First-principles data

We ran DFT (r2SCAN) on KNaS2O7 (P-1, no. 2) and found that its n(K 3p) per atom summed over filled states is 6.0, its potassium 3p band centre (filled states only, valence band top at zero) is -10.56 eV, its n(S 3p) per atom summed over filled states is 1.3, its sulfur 3p band centre (filled states only, valence band top at zero) is -6.10 eV, its n(O 2p) per atom summed over filled states is 4.9 and its oxygen 2p band centre (filled states only, valence band top at zero) is -2.69 eV.
We ran DFT (r2SCAN) on Pd8Ge2As (Immm, no. 71) and found that its L* is 81, its CIELAB red-green coordinate a* is 1, its b* (CIELAB color) is 5 and its chroma in the CIE L*a*b* colour space is 5.
When Ta5Tc4Os (P4/mmm, no. 123) is calculated with DFT (r2SCAN), the V/N is 15.9 Å³/atom.
When ScMn6GaGe5 (P-6m2, no. 187) is calculated with DFT (r2SCAN), the net magnetic moment μ is 0.00 μ_B/atom.
We ran DFT (r2SCAN) on Ta7Mo (Cmmm, no. 65) and found that its avg. Bader charge (Ta) is 0.09 e and its avg. Bader charge (Mo) is -0.60 e.
When Ca2ZnBiAs (P21/m, no. 11) is calculated with r2SCAN+rVV10, the ΔE(VB1–VB2) is 0.63 eV.
When Na2AcTcN4 (Pmn21) is calculated with DFT (r2SCAN), the V/N is 17.4 Å³/atom.
We ran DFT (r2SCAN) on BaCuIn (Pnma, no. 62) and found that its spectral width of the indefinite-permittivity range is 0.00 eV and its avg. Im ε_inter for λ from 800 to 2500 nm is 37.
We ran DFT (r2SCAN) on HfNi2Cu (I4/mmm, no. 139) and found that its n(Hf 5d) per atom summed over filled states is 3.3, its occupied Hf 5d band center relative to the Fermi level is -3.03 eV, its n(Ni 3d) per atom summed over filled states is 8.9, its occupied Ni 3d band center relative to the Fermi level is -2.04 eV, its n(Cu 3d) per atom summed over filled states is 9.7 and its occupied Cu 3d band center relative to the Fermi level is -3.52 eV.
We ran DFT (r2SCAN) on Ni3TeSe (P21/m) and found that its modulus of rigidity is 39.5 GPa, its Young's modulus (Y) is 103 GPa, its negative ratio of transverse to axial strain is 0.30, its density is 7.96 g/cm3, its bulk modulus (K) is 84.7 GPa and its universal elastic anisotropy index is 0.07.
We ran r2SCAN+rVV10 on U2S3I2 (C2/m) and found that its local magnetic moment on U is 1.91 Bohr magnetons and its local magnetic moment on I is -0.05 Bohr magnetons.
We ran DFT (r2SCAN) on CuNb2O6 (P-1, no. 2) and found that its DOS effective mass md* of the conduction band is 9.2 m₀, its conduction band effective density of states Nc at 300 K is 6.9e+20 cm⁻³, its energy separation to the next conduction band of the same spin is 1.65 eV, its valence-band hole effective mass is 4.0 m₀, its effective hole mass for density of states calculations is 6.2 m₀ and its Nv at 300 K is 3.9e+20 cm⁻³.
When CoNiSi (Pnma, no. 62) is calculated with DFT (r2SCAN), the avg. Bader charge (Co) is -0.36 e, the avg. Bader charge (Ni) is -0.19 e and the avg. Bader charge (Si) is 0.55 e.
When CrNi2Pd (P4/mmm, no. 123) is calculated with DFT (r2SCAN), the elastic stiffness constant C11 is 255 GPa, the elastic stiffness constant C12 is 136 GPa, the elastic stiffness constant C13 is 140 GPa, the elastic stiffness constant C33 is 239 GPa, the elastic stiffness constant C44 is 123 GPa and the elastic stiffness constant C66 is 112 GPa.
We ran r2SCAN+rVV10 on antimony-121 Mössbauer spectra of Ca3BiSb (Pmmn, no. 59) and found that its Sb isomer shift δ (vs. InSb) is 1.60 mm/s, its Mössbauer quadrupole coupling of antimony is 1.74 mm/s, its EFG tensor eigenvalue Vzz for Sb is -3.97 ×10²¹ V/m² and its η of the EFG at Sb is 0.05.
When Hf2ZrCo4As4 (Pm, no. 6) is calculated with DFT (r2SCAN), the largest sphere-integrated spin magnetic moment is 1.20 Bohr magnetons.